We ran LAK on MnAg₅ in Cmmm and found that its net spin moment is 0.72 Bohr magnetons per atom.